Calculated properties

Within ωB97M-V//ωB97X-D3(BJ), gaseous TeHI (name: hydridoiodotellurium) is found to have a Te 5p share of the orbital emptied by vertical ionization of 75 %, a I 5p share of the orbital emptied by vertical ionization of 25 % and a root-mean-square radius of the orbital emptied by vertical ionization of 1.9 Å.